PBE gives FeB-type HfSi (space group Pnma) (-0.5% uniaxial strain along [100]) a DOS within ~0.2 eV of EF of 0.221 states/eV per atom, a strain energy per atom of 0.240 meV per atom and a σ (uniaxial, tension positive) of -0.910 GPa.